- Y3RuNi2 (110) (P4/mmm, No. 123), 9.4 Å film: DFT (PBEsol) density of states within about 0.2 eV of the Fermi level 0.623 states/eV per atom
- Ba2CaRuO6 (I4/m, No. 87), S substituting for O (site 2 of 2), 1 in 18: HISS (remark: not the ground state) net spin moment of the cell 6 μB, largest spin moment on one atom 1.730 μB
- Hf2MnB2 (P4/mbm, No. 127), Re substituting for Mn, 1 in 6: PET-OMat-S (machine-learned potential) substitution energy -0.41 eV
- Sr2GeO4 (P21/c, No. 14): AM05 (remark: doubtful: it includes the strain energy of another functional's geometry) formation energy -2.63 eV per atom
- ordered In0.5Ga0.5P (010) (Pmc21, No. 26), 13.9 Å film: GW (G0W0@r2SCAN) theoretical band gap 2.06 eV [experiment: In0.5Ga0.5P (phase not stated): band gap 1.83 eV (p-type layer in tandem cell)]
- Ta3WTi2C6 (P-1, No. 2), neutral antisite Ta on the Ti sublattice, 24-atom cell: DFT (PBEsol) density of states within about 0.4 eV of the Fermi level 0.305 states/eV per atom
- ordered LiCl0.75Br0.25 (Pm-3m, No. 221), neutral Li vacancy defect (next to 6 Cl), 32-atom cell, from the pure elements: PBEsol+D3 formation energy 5.08 eV
- SnGe2Si9 (Cm, No. 8): hybrid DFT (HSE06) theoretical widest gap near the Fermi level 0.876 eV, theoretical gap between filled and empty levels 0.876 eV
- ordered Cd0.8Hg0.2Se0.2Te0.8 (P1, No. 1): DFT (r2SCAN) mean distance from Hg to its 4 nearest neighbours 2.811 Å
- LiVF4 (Cmmm), (100) surface, 9.6 Å film: SevenNet-l3i5 (machine-learned potential) surface energy 1.62 J/m²
- ordered ZrNb1.5Ta0.5Ge2 (Pm, No. 6): MS-PBEl (remark: doubtful: it includes the strain energy of another functional's geometry) energy of mixing from Zr5TaGe4 and Nb5TaGe4 in the P4/m structure -6.275 meV/atom
- Hf3VC4 (Pm-3m), neutral Hf vacancy, 32-atom cell, from the pure elements: DFT (PBEsol) formation energy 7.88 eV
- Pb2CdSnSe4 (R-3m, No. 166), neutral antisite Pb on the Sn sublattice, 32-atom cell, from the pure elements: DFT (LDA) (remark: doubtful: it includes the strain energy of another functional's geometry) formation energy -0.25 eV
- Zr4As3 (I-43d), neutral Zr vacancy, 28-atom cell: DFT (LDA) density of states within about 0.4 eV of the Fermi level 0.584 states/eV per atom
- Cd3InAlO6 (R3m), neutral O vacancy (site 3 of 6), 33-atom cell, from the pure elements: AM05 (remark: doubtful: it includes the strain energy of another functional's geometry) formation energy 2.35 eV
- SrScSb (I4/mmm, No. 139), neutral Sb vacancy defect, 30-atom cell: r2SCAN+SOC density of states within about 0.4 eV of the Fermi level 1.082 states/eV per atom